DFT results

crystal, symmetry, functional, bulk modulus [GPa]
monoclinic V-Zn-Al-Ga compound V3Zn6AlGa2, C2/m, PET-OMat-S (machine-learned potential), 113
tetragonal Ba2Zn2AsSbF2, P4mm, LDA, 60
rhombohedral KScIn2Br6 (potassium scandium indium bromide), R3, PET-OMat-S (machine-learned potential), 12
tetragonal Hf2CuGe (hafnium copper germanide), P4/mmm, GGA-PBEsol, 138
tetragonal bismuth oxytelluride (Bi2O2Te), I4/mmm, PET-OMAD-S (machine-learned potential), 78
tetragonal NaCa2PO, P4/mmm, PET-OMAD-S+D3(BJ) (machine-learned potential), 70
TiSnTaS6, P3m1, r²SCAN+D3(BJ), 43
monoclinic La4SeS3At4, Cm, PET-MAD-S 1.6+D3(BJ) (machine-learned potential), 21